Relaxed structures from a DFT study of interstitial H in amorphous In-Ga-Zn oxide (In:Ga:Zn = 1:2:1)

They can include metastable forms and reference structures, such as a clean host or a free molecule. Learned potentials proposed many of the starting structures, and made any amorphous part.

A periodic cell (Ga36HIn18O99Zn18, charge +1), relaxed in r2SCAN:
172
Lattice="13.0268 0 0 0 13.0268 0 0 0 13.0268" pbc="T T T"
O 12.862 3.738 0.105
Ga 3.403 8.245 0.051
O 8.519 12.95 0.105
Ga 1.478 2.916 0.384
Ga 10.414 8.058 0.394
O 7.022 2.556 0.6
O 8.113 5.463 0.563
O 12.379 8.467 0.648
Ga 8.634 1.599 0.695
O 4.784 9.275 0.673
O 10.209 9.936 0.679
Ga 11.99 10.335 0.698
Ga 11.303 3.17 0.962
Zn 8.8 11.263 1.026
Ga 1.48 5.981 1.137
O 0.318 11.591 1.052
Ga 0.062 0.429 1.259
O 1.717 1.329 1.298
O 2.274 4.316 1.409
O 4.292 2.42 1.476
O 2.985 7.045 1.506
O 7.384 9.957 1.681
O 11.769 1.618 1.819
H 3.318 10.956 1.827
Ga 9.159 5.616 2.026
O 10.618 4.481 2.121
O 9.715 7.421 2.077
In 3.436 0.611 2.394
Ga 3.805 4.037 2.391
O 5.556 4.574 2.42
O 0.237 6.215 2.425
Zn 5.704 9.032 2.377
O 3.001 11.523 2.549
O 8.546 1.729 2.553
In 6.424 2.317 2.62
O 6.94 7.553 2.71
Zn 12.689 8.104 2.709
Ga 8.409 8.677 2.675
O 9.732 11.989 2.692
O 5.531 0.322 2.842
O 12.002 10.027 2.754
In 0.85 11.015 3.056
Ga 2.756 7.8 3.158
O 1.38 8.982 3.22
Ga 6.482 5.898 3.305
O 0.36 0.055 3.413
O 4.222 8.79 3.512
O 8.194 5.182 3.632
In 11.837 5.239 3.631
Ga 10.553 10.662 3.649
Ga 9.204 0.422 3.664
Zn 12.082 1.549 3.729
O 9.195 9.497 4.135
O 3.215 3.909 4.182
O 12.535 3.384 4.258
O 3.159 0.916 4.385
Ga 5.992 12.537 4.433
O 6.081 2.661 4.647
O 2.4 6.736 4.615
O 12.084 7.121 4.574
In 3.421 10.212 4.719
O 7.747 0.116 4.763
O 10.666 0.727 4.75
O 5.55 6.296 4.796
O 5.421 10.859 4.838
Zn 1.372 3.759 4.894
Zn 4.237 2.336 5.136
O 1.624 11.126 5.083
Zn 3.813 5.508 5.167
In 1.427 0.233 5.333
Ga 8.635 4.589 5.392
O 11.238 10.963 5.376
O 10.464 5.014 5.485
Ga 0.751 6.982 5.452
O 8.612 2.799 5.723
Ga 7.151 1.616 5.826
O 1.078 2.212 6.024
O 5.612 0.369 6.078
Zn 11.791 3.506 6.114
O 0.648 5.22 6.085
Zn 10.86 6.9 6.117
In 9.601 10.117 6.404
Ga 11.187 12.95 6.357
Ga 6.135 6.443 6.525
O 0.626 8.441 6.492
O 3.731 9.101 6.504
In 0.132 10.432 6.624
In 5.902 9.87 6.659
O 7.606 5.374 6.769
O 9.512 8.127 6.82
O 12.963 12.559 6.77
O 7.702 10.844 6.939
O 4.035 2.379 7.102
O 4.43 5.736 7.058
O 11.206 1.722 7.169
O 2.647 0.182 7.282
Ga 4.451 0.517 7.449
Zn 3.274 7.301 7.378
Ga 2.158 2.17 7.5
Zn 9.348 2.291 7.465
O 6.295 8.002 7.456
O 9.972 12.08 7.467
O 7.716 1.124 7.651
Ga 8.204 12.36 7.91
O 12.271 3.953 8.007
Ga 0.82 5.031 8.05
O 11.435 6.758 8.101
O 11.826 9.688 8.136
O 2.257 3.857 8.224
O 1.614 6.702 8.201
Ga 3.309 9.853 8.229
O 1.664 10.572 8.241
O 4.861 10.872 8.218
Zn 4.311 4.165 8.296
Zn 0.005 8.049 8.422
Ga 12.3 2.177 8.627
Ga 9.924 7.822 8.592
O 9.277 3.696 8.737
Zn 10.767 5.055 8.84
O 0.996 1.633 8.926
O 6.049 3.498 8.925
In 1.423 12.541 8.893
In 7.547 4.962 8.995
O 3.668 8.267 9.141
O 4.921 0.42 9.199
Zn 5.631 7.961 9.385
O 9.01 6.486 9.477
O 7.621 12.096 9.623
In 6.516 1.675 9.732
O 9.705 9.288 9.724
Zn 6.013 11.031 9.749
O 12.706 12.243 9.893
O 3.587 5.049 10.036
In 11.413 10.59 9.957
O 0.742 5.015 10.105
O 6.221 6.261 10.062
O 11.347 1.869 10.152
Zn 2.147 3.68 10.283
In 2.22 6.804 10.291
O 0.413 7.955 10.377
O 6.567 9.222 10.553
O 8.227 1.37 10.813
In 9.628 2.922 10.774
O 10.797 4.69 10.764
O 2.425 12.481 10.796
Ga 4.166 12.983 10.921
Ga 11.746 0.324 11.036
Ga 8.391 9.228 10.997
O 10.325 12.177 10.959
Ga 4.885 5.671 11.14
O 7.977 4.304 11.178
Ga 8.535 12.54 11.27
O 5.196 11.584 11.452
O 5.067 1.457 11.55
In 9.212 6.018 11.596
In 12.49 5.4 11.719
O 3.852 7.097 11.726
O 12.55 10.296 11.816
Zn 0.955 11.76 11.898
O 2.627 2.905 11.982
O 8.097 10.773 11.995
Ga 0.476 8.566 12.116
O 8.866 7.982 12.235
O 12.914 0.483 12.403
O 5.286 4.386 12.425
O 1.079 6.526 12.478
Ga 4.388 2.746 12.604
O 2.047 9.34 12.623
In 6.195 10.194 12.603
O 10.941 6.41 12.735
Ga 7.097 4.177 12.812
O 9.915 2.66 12.908

A periodic cell (Ga36HIn18O99Zn18, charge +1), relaxed in HSE06:
172
Lattice="13.0268 0 0 0 13.0268 0 0 0 13.0268" pbc="T T T"
Ga 3.412 8.221 0.048
O 12.86 3.734 0.114
O 8.533 12.951 0.085
Ga 1.48 2.927 0.399
Ga 10.41 8.059 0.389
O 7.027 2.559 0.605
O 8.123 5.454 0.569
O 4.818 9.227 0.633
Ga 8.632 1.593 0.689
O 12.377 8.465 0.651
O 10.22 9.935 0.664
Ga 11.998 10.329 0.699
Ga 11.3 3.171 0.967
Zn 8.802 11.258 1.016
O 0.293 11.605 1.066
Ga 1.482 5.979 1.154
Ga 0.06 0.436 1.25
O 1.71 1.337 1.301
O 2.277 4.317 1.423
O 4.288 2.417 1.476
O 2.982 7.047 1.517
O 7.385 9.951 1.672
O 11.776 1.623 1.82
H 3.276 10.981 1.796
Ga 9.159 5.62 2.031
O 10.627 4.496 2.122
O 9.703 7.425 2.066
In 3.418 0.615 2.398
Ga 3.81 4.033 2.399
O 5.551 4.58 2.413
O 0.24 6.208 2.439
Zn 5.694 9.016 2.354
O 8.53 1.701 2.543
O 2.968 11.551 2.513
In 6.418 2.283 2.609
O 6.933 7.551 2.715
Zn 12.694 8.104 2.708
Ga 8.396 8.674 2.664
O 9.717 11.972 2.698
O 5.508 0.313 2.84
O 12.004 10.032 2.752
In 0.843 11.027 3.058
Ga 2.745 7.825 3.154
O 1.37 8.998 3.21
Ga 6.48 5.893 3.3
O 0.367 0.059 3.433
O 4.197 8.836 3.491
O 8.196 5.195 3.636
In 11.842 5.236 3.635
Ga 10.554 10.652 3.643
Ga 9.191 0.405 3.661
Zn 12.081 1.544 3.731
O 9.186 9.492 4.122
O 3.218 3.916 4.183
O 12.525 3.39 4.269
O 3.154 0.914 4.381
Ga 5.964 12.548 4.439
O 6.078 2.643 4.62
O 2.403 6.765 4.615
O 12.091 7.101 4.582
O 10.654 0.715 4.74
In 3.412 10.206 4.749
O 7.725 0.116 4.75
O 5.558 6.294 4.793
Zn 1.368 3.754 4.9
O 5.388 10.881 4.873
Zn 4.234 2.334 5.133
O 1.625 11.122 5.079
Zn 3.811 5.528 5.152
In 1.434 0.223 5.336
Ga 8.63 4.601 5.395
O 11.221 10.936 5.373
O 10.455 5.021 5.487
Ga 0.756 6.983 5.459
O 8.591 2.816 5.731
Ga 7.151 1.616 5.812
O 1.09 2.197 6.013
O 5.597 0.395 6.075
Zn 11.769 3.514 6.116
O 0.675 5.224 6.093
Zn 10.866 6.905 6.127
In 9.551 10.121 6.348
Ga 11.18 12.944 6.344
Ga 6.133 6.446 6.52
O 0.614 8.442 6.494
O 3.73 9.106 6.518
In 0.127 10.426 6.643
In 5.889 9.88 6.669
O 12.953 12.544 6.745
O 7.603 5.384 6.773
O 9.539 8.157 6.834
O 7.685 10.851 6.921
O 4.431 5.739 7.047
O 4.023 2.394 7.103
O 11.192 1.722 7.16
O 2.654 0.195 7.296
Zn 3.283 7.298 7.4
O 6.286 8.01 7.437
O 9.957 12.069 7.427
Ga 4.453 0.55 7.456
Ga 2.143 2.164 7.5
Zn 9.329 2.293 7.47
O 7.714 1.114 7.634
Ga 8.206 12.358 7.898
O 12.273 3.954 8.005
Ga 0.827 5.024 8.054
O 11.432 6.761 8.11
O 2.244 3.836 8.248
O 1.615 6.694 8.211
O 11.879 9.691 8.188
Ga 3.317 9.85 8.244
O 1.688 10.593 8.227
O 4.874 10.848 8.244
Zn 4.313 4.169 8.288
Zn 0.013 8.043 8.44
Ga 12.283 2.177 8.613
Ga 9.935 7.831 8.601
O 9.276 3.696 8.749
O 0.967 1.61 8.899
O 6.063 3.505 8.929
Zn 10.772 5.057 8.858
In 1.432 12.541 8.896
In 7.557 4.965 8.998
O 3.674 8.264 9.149
O 4.951 0.421 9.195
Zn 5.647 7.963 9.379
O 9.021 6.484 9.48
O 7.655 12.076 9.614
In 6.512 1.697 9.745
O 9.733 9.277 9.752
Zn 6.037 11.036 9.76
O 12.736 12.228 9.925
O 3.591 5.046 10.026
O 6.218 6.252 10.048
In 11.435 10.58 9.985
O 11.333 1.86 10.138
O 0.739 5.022 10.118
Zn 2.149 3.696 10.301
In 2.221 6.796 10.292
O 0.447 7.951 10.398
O 6.583 9.219 10.555
O 8.228 1.37 10.79
In 9.628 2.923 10.778
O 10.803 4.679 10.779
O 2.445 12.489 10.783
O 10.341 12.176 10.946
Ga 4.183 12.983 10.913
Ga 11.751 0.328 11.025
Ga 8.404 9.227 11.003
Ga 4.889 5.663 11.129
O 7.989 4.311 11.189
Ga 8.552 12.537 11.256
O 5.055 1.471 11.537
O 5.214 11.595 11.461
In 9.221 6.019 11.593
In 12.492 5.392 11.731
O 3.836 7.065 11.726
O 12.566 10.288 11.827
Zn 0.943 11.782 11.873
O 2.627 2.918 12
O 8.095 10.772 11.991
Ga 0.492 8.556 12.134
O 8.865 7.973 12.232
O 12.907 0.485 12.4
O 5.297 4.379 12.411
O 1.067 6.51 12.501
Ga 4.388 2.75 12.608
O 2.06 9.318 12.644
In 6.2 10.189 12.588
O 10.946 6.428 12.708
Ga 7.103 4.18 12.817
O 9.915 2.654 12.913
